DFT results

formula, method, E_rel (start = 0) [eV]
"Si: silicon with 2 B and 1 Pt added, and 1 Si removed, in charge state −2, structure b00e8d", PBEsol, -1.56
"SiC: 4H-SiC with 3 Si added and 2 C removed, structure bea9c8", PBEsol, -1.14
(110) face of InP modified by adding 2 oxygen and 4 hydrogen atoms and removing 1 phosphorus (geometry 690907), PBEsol, -2.52
"ZrO2: monoclinic ZrO2 with 2 O, 1 Si and 1 H added, and 1 Zr removed, in charge state −1, structure 4a6c71", PBEsol, -0.29
"GaN: GaN with 2 Mg added, and 2 Ga and 1 N removed, in charge state −1, structure ea1c60", PBEsol, -0.90
"SiO2: α-quartz with 3 O added, in charge state −2, structure dc149e", r2SCAN, -1.07
"Ge: germanium with 1 B and 1 N added, and 3 Ge removed, in charge state −1, structure db0dca", PBEsol, 0.11
"InSe: monolayer InSe with 2 O added and 1 Se removed, structure 7251d4", PBEsol, -0.30
"HfO2: monoclinic HfO2 with 1 N and 1 H added, structure 694cde", PBEsol, -0.18
"AlN: AlN with 1 C, 1 Sc and 3 H added, and 1 Al removed, structure 23552a", PBEsol, 0.14
"Cu: the Cu(111) surface with 2 C and 2 O added, and 1 Cu removed, structure 357b64", PBEsol, -2.19
"In2O3: In2O3 with 4 F added and 1 O removed, in charge state −1, structure 45e4b4", PBEsol, -0.11
"MgO: MgO with 1 B and 1 N added, and 2 Mg and 1 O removed, in charge state −2, structure 78d4f2", PBEsol, -0.55
(0001)-oriented ruthenium surface with 2 C and 2 O as extra atoms (structure no. 691966), PBEsol, -0.67
"TiN: the TiN(001) surface with 1 Cl, 1 O and 1 Ti added, structure 81bd7a", r2SCAN, -0.45
"Al2O3: α-Al2O3 with 1 O and 4 H added, in charge state +2, structure f0ffe0", PBEsol, -2.12
"BN: monolayer hexagonal BN with 3 C added and 2 N removed, structure 4d976c", r2SCAN, -0.17